DFT results

CoCu₇ (Fm-3m, No. 225); TM (remark: not the ground state); density of states N(E) averaged over approximately EF ± 0.2 eV 0.418 states/eV per atom; spin polarization ratio near the Fermi energy -30.54 %; maximum spin magnetic moment on a single atom 1.513 μB
Al₅N₂AsSb₂ (Cm, No. 8); r²SCAN; enthalpy of formation -0.5 eV atom⁻¹
PbGeAs₂ (I-42d, No. 122); PET-MAD-S 1.6 (machine-learned potential) (remark: doubtful: it relaxed to a cell whose proportions differ from the given one's by over 8%); enthalpy of formation 0.1 eV atom⁻¹
Na₄Ni₃Pd₃ (Cm, No. 8); PET-OMat-S (machine-learned potential); enthalpy of formation 0.2 eV atom⁻¹
W3MoSe4Te4 (Pmm2); r²SCAN (remark: doubtful: it includes the strain energy of another functional's geometry); enthalpy of formation -0.4 eV atom⁻¹
Si₂CN₄ (Aea2, No. 41); PET-MAD-S 1.6 (machine-learned potential) (remark: without LO-TO splitting); top zone-centre optical mode 2267 cm^-1
TaW₂ReP₄ (C2, No. 5); SevenNet-0 (machine-learned potential); lowest optical phonon frequency at Γ (imaginary shown as negative) 14.13 cm^-1
Mg₄ZnCdS₆ (C2/m, No. 12); PBEsol; average volume per atom 18 Å3/atom
LaZrBiO₆ (P312, No. 149); TASK; calculated minimum direct band gap 3.175 eV
ordered Cs₀.₅Rb₁.₅KTlTe₂ (Pm, No. 6); r²SCAN; electron effective mass 0.64 m0
Lu₂B (Fm-3m, No. 225); SevenNet-l3i5 (machine-learned potential); incompressibility 86 GPa
CaBiO2I (I4mm); HSE06; absorption edge at α = 10 μm⁻¹ 3.550 eV; R at 589 nm 14.88 %; index of refraction at 589 nm 2.256; Im(ñ) at 589 nm 0.000; index of refraction at 193 nm 2.499; Im(ñ) at 193 nm 1.231
Ca₂CoZnO₂Se₂ (P3m1, No. 156); optB88-vdW+U (remark: not the ground state); magnetization M 0.4 μ_B/atom
Ag2CdTiS2Te2 (Fmm2); vdW-DF3-opt2; enthalpy of formation -0.5 eV atom⁻¹
MgCd₂O₃ (P3m1, No. 156); vdW-DF; average volume per atom 16 Å3/atom
ordered MgSn₀.₇₅Ge₀.₂₅N₂ (P1, No. 1); HSE06; average volume per atom 13 Å3/atom
TaMo₂W₃ (P4/mmm, No. 123), lattice fixed to that of TaNb₂W₃; r²SCAN; ρph(300 K) in the ab plane 6.665 μΩ-cm; c-axis electron-phonon resistivity at 300 K 7.261 μΩ-cm; electron-phonon coupling strength λ 0.257; average distance an electron travels between collisions at 300 K 17.11 nm
LuSbI₆ (C2, No. 5); LDA; electron effective mass 0.98 m0
InAl3N3Sb (Pm); HSE06 (remark: without LO-TO splitting); top zone-centre optical mode 769 cm^-1
ZrIn₂Ga (I4/mmm, No. 139); LDA; Debye temperature from elastic constants 347.6 K
Os₃As₂ (P-3m1, No. 164), +3% [0001]/[11-20] shear strain; PET-OMat-S (machine-learned potential); lowest optical phonon frequency at Γ (imaginary shown as negative) 74.34 cm^-1
ordered Hf₀.₅Ti₀.₂₅Zr₀.₂₅N (P2/m, No. 10); HSE03; density of states N(E) averaged over approximately EF ± 0.2 eV 0.336 states/eV per atom
Ru₄CoAl₅ (P4/mmm, No. 123); r²SCAN-L; density of states N(E) averaged over approximately EF ± 0.2 eV 0.714 states/eV per atom
Mg3ScAg4 (P4/mmm); PBEsol; enthalpy of formation -0.3 eV atom⁻¹